Computed values

When AcAlLi2SSe3 (Cm) is calculated with GGA-PBEsol, the E_f is -1.45 eV per atom.

We ran GGA-PBEsol on Cu2Sr (Fd-3m) and found that its E_f is 0.09 eV per atom.

We ran HSE on ordered Sn0.8Ge0.2Te (I4) and found that its E_f is -0.22 eV per atom.

We ran PET-MAD-S 1.6 (machine-learned potential) on CuLaN (P4/nmm) and found that its E_f is -0.84 eV per atom.

We ran GGA-PBEsol on Ag2Nb3 (I4/mmm) and found that its E_f is 0.08 eV per atom.

We ran r²SCAN on Ca3Nb2O8 (C2/m) and found that its E_f is -3.17 eV per atom.

When MoNb3 (Immm) is calculated with SevenNet-0 (machine-learned potential), the E_f is -0.12 eV per atom.

When RuV3 (Immm) is calculated with r²SCAN, the E_f is -0.34 eV per atom.

When In3Al3Sb2As4 (P3m1) is calculated with r²SCAN, the E_f is -0.38 eV per atom.

When I2NaTl (R3m) is calculated with LDA, the E_f is -1.13 eV per atom.

When Co3FeSn8 (P422) is calculated with vdW-DF-C09 (remark: doubtful: it includes the strain energy of another functional's geometry), the E_f is -0.04 eV per atom.

When AsGa2PS6Se2 (P1) is calculated with LDA (remark: doubtful: it includes the strain energy of another functional's geometry), the E_f is -0.35 eV per atom.